DFT results

At the HSE06+BSE level, Zn2SiS4 (I-42d) shows a refractive index at 589 nm with excitons of 2.535.